{"formula": "InBi2AgS5", "sg": "Cmc2_1", "case": "mobile electrons", "xc": "r²SCAN with spin–orbit coupling", "remark": "The undoped crystal's own electrons and holes change the coefficient by 10 μV/K or more up to 10¹⁸ per cm³ at 900 K, and the second set's often at heavier doping and lower temperature too. Those values hang on the gap, and on giving electrons and holes the same relaxation time. r2SCAN usually makes a gap too narrow. HSE06 gives these bands a gap of 1.51 eV", "highest power factor over relaxation time (300 K) [×10¹⁰ W/(m K² s)]": 5.3, "highest power factor over relaxation time (600 K) [×10¹⁰ W/(m K² s)]": 14, "highest power factor over relaxation time (900 K) [×10¹⁰ W/(m K² s)]": 20}